Computed values

compound; symmetry; system; theory; transition level above valence band (+1/0) [eV]; transition level below conduction band (+1/0) [eV]
Sr₂ZnN₂; No. 139; Sr on the Zn site (Sr(Zn)); HSE; 0.38; 1.29